Calculated properties

[harmonic transition-state theory on RPBE//rev-vdW-DF2] SiH₃CH₃* splitting into CH₃* and SiH₃* on the (112) facet of tetragonal MoSi₂, Si-terminated, with 8.1 Cl per nm² preadsorbed, cell cross-section 1.24 nm^2 (remark: the surface itself rearranges; the layer rearranges into a higher form than its reference, and a lower one may exist; the layer has a lower arrangement that the search missed; may include a further rebuilding of the surface): base-10 logarithm of the per-site reverse rate constant in s⁻¹ at 300 °C and unit coverages = -4.9
[harmonic transition-state theory on optB88-vdW//rev-vdW-DF2] the reaction Ru(C2H5)(CO)2* → Ru(CO)2* + C2H5* on Ru(0001) (remark: the same calculation in rev-vdW-DF2 missed its lab check on barriers; a ligand is bound by another atom than usual): base-10 logarithm of the per-site reverse rate constant in s⁻¹ at 300 °C and unit coverages = 8.1